DFT results

Formula; Symmetry; System; Method; Result
ε-Fe5Al8; -; (110) face, slab: large; learned potential, on a structure that it relaxed and DFT didn't; "machine-learning force field (MLFF) adsorption energy ΔE_ads of H at a geometry relaxed only with the MLFF -0.36 eV; CH3 adsorption energy E_ads by machine-learned force field (MLFF-optimised geometry, not re-optimised with DFT) 0.58 eV; adsorption energy difference (H minus CH3) from a machine-learning interatomic potential at its own optimized geometry without DFT reoptimization -0.94 eV"
TiCd; P4/nmm; (001) surface; learned potential, on a structure that it relaxed and DFT didn't; "machine-learning force field (MLFF) adsorption energy ΔE_ads of H at a geometry relaxed only with the MLFF 0.27 eV; OH adsorption energy E_ads by machine-learned force field (MLFF-optimised geometry, not re-optimised with DFT) 0.02 eV; adsorption energy difference (H minus OH) from a machine-learning interatomic potential at its own optimized geometry without DFT reoptimization 0.25 eV"
Ti11O14; C2/m; (10-1) surface, slab: large; learned potential, on a structure that it relaxed and DFT didn't; machine-learning force field (MLFF) adsorption energy ΔE_ads of H at a geometry relaxed only with the MLFF -0.078 eV
Li4Pd3Ga intermetallic; R3m, No. 160; (0001) face, slab: large; learned potential, on a structure that it relaxed and DFT didn't; "machine-learning force field (MLFF) adsorption energy ΔE_ads of H at a geometry relaxed only with the MLFF -0.43 eV; machine-learning force field (MLFF) adsorption energy ΔE_ads of S at a geometry relaxed only with the MLFF -2.37 eV; adsorption energy of H relative to that of S from a machine-learned potential, on a structure relaxed with that potential rather than DFT 1.94 eV"
Ti8ON7; Fm-3m, No. 225; (100) face; learned potential, on a structure that it relaxed and DFT didn't; machine-learning force field (MLFF) adsorption energy ΔE_ads of H at a geometry relaxed only with the MLFF -0.08 eV
Zr2TcAl intermetallic; Fm-3m, No. 225; (110) face, slab: large; learned potential, on a structure that it relaxed and DFT didn't; machine-learning force field (MLFF) adsorption energy ΔE_ads of H at a geometry relaxed only with the MLFF -1.165 eV
niobium sulfide Nb2S3; P2_1/m, No. 11; (10-1) face; learned potential, on a structure that it relaxed and DFT didn't; machine-learning force field (MLFF) adsorption energy ΔE_ads of H at a geometry relaxed only with the MLFF 0.53 eV
Sr2Pt2Cu; Immm; (112) surface; learned potential, on a structure that it relaxed and DFT didn't; machine-learning force field (MLFF) adsorption energy ΔE_ads of H at a geometry relaxed only with the MLFF -0.59 eV
lithium palladium arsenide LiPd6As; I4/mmm, No. 139; (001) face; learned potential, on a structure that it relaxed and DFT didn't; "machine-learning force field (MLFF) adsorption energy ΔE_ads of H at a geometry relaxed only with the MLFF -0.47 eV; CO adsorption energy E_ads by machine-learned force field (MLFF-optimised geometry, not re-optimised with DFT) -1.28 eV; adsorption energy difference (H minus CO) from a machine-learning interatomic potential at its own optimized geometry without DFT reoptimization 0.80 eV"
strontium palladium arsenide SrPd6As4; P-6m2, No. 187; (0001) face; learned potential, on a structure that it relaxed and DFT didn't; "machine-learning force field (MLFF) adsorption energy ΔE_ads of H at a geometry relaxed only with the MLFF -0.45 eV; CO adsorption energy E_ads by machine-learned force field (MLFF-optimised geometry, not re-optimised with DFT) -1.04 eV; adsorption energy difference (H minus CO) from a machine-learning interatomic potential at its own optimized geometry without DFT reoptimization 0.58 eV"
Heusler Co2ZrSn; Fm-3m, No. 225; (110) face, slab: large; learned potential, on a structure that it relaxed and DFT didn't; "machine-learning force field (MLFF) adsorption energy ΔE_ads of H at a geometry relaxed only with the MLFF -0.91 eV; machine-learning force field (MLFF) adsorption energy ΔE_ads of Cl at a geometry relaxed only with the MLFF -2.44 eV; adsorption energy of H relative to that of Cl from a machine-learned potential, on a structure relaxed with that potential rather than DFT 1.54 eV"
Ho2Mn2Co15; R-3m; (10-11) surface, slab: large; learned potential, on a structure that it relaxed and DFT didn't; "machine-learning force field (MLFF) adsorption energy ΔE_ads of H at a geometry relaxed only with the MLFF -0.71 eV; machine-learning force field (MLFF) adsorption energy ΔE_ads of S at a geometry relaxed only with the MLFF -2.968 eV; adsorption energy of H relative to that of S from a machine-learned potential, on a structure relaxed with that potential rather than DFT 2.26 eV"
Nb2Mn3Co intermetallic; P6_3/mmc, No. 194; (10-10) face, slab: large; learned potential, on a structure that it relaxed and DFT didn't; "machine-learning force field (MLFF) adsorption energy ΔE_ads of H at a geometry relaxed only with the MLFF -0.89 eV; machine-learning force field (MLFF) adsorption energy ΔE_ads of N at a geometry relaxed only with the MLFF -1.97 eV; adsorption energy of H relative to that of N from a machine-learned potential, on a structure relaxed with that potential rather than DFT 1.08 eV"
hafnium germanide Hf2Ge; I4/mcm, No. 140; (112) face; learned potential, on a structure that it relaxed and DFT didn't; "machine-learning force field (MLFF) adsorption energy ΔE_ads of H at a geometry relaxed only with the MLFF -1.21 eV; machine-learning force field (MLFF) adsorption energy ΔE_ads of O at a geometry relaxed only with the MLFF -3.07 eV; adsorption energy of H relative to that of O from a machine-learned potential, on a structure relaxed with that potential rather than DFT 1.86 eV"
Heusler Co2TiSn; Fm-3m, No. 225; (110) face, slab: large; learned potential, on a structure that it relaxed and DFT didn't; "machine-learning force field (MLFF) adsorption energy ΔE_ads of H at a geometry relaxed only with the MLFF -0.90 eV; CH3 adsorption energy E_ads by machine-learned force field (MLFF-optimised geometry, not re-optimised with DFT) 0.08 eV; adsorption energy difference (H minus CH3) from a machine-learning interatomic potential at its own optimized geometry without DFT reoptimization -0.98 eV"
rhodium silicide Rh3Si4; Pnma, No. 62; (011) face, slab: large; learned potential, on a structure that it relaxed and DFT didn't; "machine-learning force field (MLFF) adsorption energy ΔE_ads of H at a geometry relaxed only with the MLFF -0.57 eV; CO adsorption energy E_ads by machine-learned force field (MLFF-optimised geometry, not re-optimised with DFT) -0.958 eV; adsorption energy difference (H minus CO) from a machine-learning interatomic potential at its own optimized geometry without DFT reoptimization 0.39 eV"